Simulation summary

compound	space group	case	theory	remark	bulk modulus [GPa]	experimental value
Bi3Sb2Se	P-3m1	-	LDA	-	64	-
monoclinic InSbS4	P2/m	-	MACE-MPA-0+D3(BJ) (machine-learned potential)	doubtful: it relaxed to a cell whose proportions differ from the given one's by over 8%	43	-
tetragonal FeTi4S4	I4/m	-	PET-OMat-S (machine-learned potential)	-	109	-
orthorhombic GaAl2In2N4As	Imm2	-	PBEsol	-	132	-
RhAl3	P63/mmc	-	PBEsol	-	144	-
monoclinic In2CdTe2Se2	C2	-	PET-OMAD-S (machine-learned potential)	-	27	-
hexagonal Al2CuIr	P-6m2	-	MACE-MPA-0 (machine-learned potential)	-	141	-
marcasite-type FeSe2	Pnnm	at 4 gigapascals	PET-OMAD-S (machine-learned potential)	-	142	FeSe2 (marcasite, Pnnm) at ambient pressure: bulk modulus 114.1 GPa (single crystal, 298 K, third-order Birch-Murnaghan fit, K0' fixed at 4.6, single-crystal X-ray diffraction)
hexagonal Ga2FeSi	P63/mmc	-	PET-OMat-S (machine-learned potential)	doubtful: the cell is unstable against strain in DFT	120	-
orthorhombic CaSrBaF6	Imm2	-	PBEsol	-	72	-
tetragonal BiCa3BrCl2	P4/mmm	-	rVV10	-	33	-
rhombohedral Sn6SiGe3	R3m	-	PET-OMAD-S (machine-learned potential)	-	47	-
tetragonal TlMgSb	P4/nmm	-	PBEsol	-	34	-
monoclinic Sr2Sb2O5	C2/m	-	LDA	doubtful: it relaxed to a cell whose proportions differ from the given one's by over 8%	70	-
hexagonal Cu2Cd3Zr3	P-62m	-	PET-OMAD-S (machine-learned potential)	doubtful: it relaxed to a cell whose proportions differ from the given one's by over 8%	96	-
tetragonal CuCa2SrN	P4/mmm	-	PET-OMAD-S (machine-learned potential)	-	46	-